DFT results

## La2SbS (No. 166)
r2SCAN+rVV10 results
optical dielectric constant (real part, 633 nm): 5.9
imaginary part of the relative permittivity at 633 nm: 5.3

## aluminium sulphide (No. 70)
r2SCAN shifted to the HSE06 gap results
theoretical absorption onset relative to the band gap: 0.86 eV
direct absorption edge (α = 10 μm⁻¹): 4.23 eV
direct optical absorption coefficient α at λ = 589 nm: 0.00 per μm
ideal solar cell efficiency η (thickness L = 0.5 μm, direct absorption): 2.1 %

## Rb3Tb2TmTe6 (C2/m)
r2SCAN+rVV10 results
enthalpy of formation: -1.65 eV/atom

## Pr2NF3 (No. 12)
hybrid DFT (HSE06) results
remark: 4f levels left out
theoretical band gap: 3.96 eV